Formula & Symmetry & System & Method & Remark & Result \\
\hline
4H-SiC & P6$_3$mc & $\mathrm{Mg_{Si}}$-$\mathrm{H_{i}}$ associate, 4H, q = -1, Si site (4 × C at 1.88–1.89 Å) & r2SCAN & such values missed their lab check & C 1s binding energy shift relative to defect-free bulk in the initial-state approximation (single atom 1.8 Å from the defect centre) -0.09 eV; C 1s binding energy shift relative to defect-free bulk in the initial-state approximation (single atom 2.0 Å from the defect centre) -1.43 eV; ΔE$_B$(C 1s) relative to the perfect crystal (initial state, mean of 2 atoms 2.4 Å from the defect centre) -1.60 eV; ΔE$_B$(Si 2p) relative to the perfect crystal (initial state, mean of 2 atoms 2.8 Å from the defect centre) -0.31 eV; Si 2p binding energy shift relative to defect-free bulk in the initial-state approximation (single atom 2.9 Å from the defect centre) -0.57 eV; Si 2p binding energy shift relative to defect-free bulk in the initial-state approximation (single atom 3.0 Å from the defect centre) -0.15 eV \\
C & Fd-3m & $\mathrm{N_{C}}$-$\mathrm{Si_{C}}$ associate, charge state +1 & r2SCAN & such values missed their lab check & ΔE$_B$(C 1s) relative to the perfect crystal (initial state, mean of 3 atoms 1.9 Å from the defect centre) 2.29 eV; ΔE$_B$(C 1s) relative to the perfect crystal (initial state, mean of 3 atoms 2.1 Å from the defect centre) -0.34 eV; ΔE$_B$(C 1s) relative to the perfect crystal (initial state, mean of 6 atoms 2.6 Å from the defect centre) 1.06 eV; ΔE$_B$(C 1s) relative to the perfect crystal (initial state, mean of 3 atoms 3.1 Å from the defect centre) 0.91 eV \\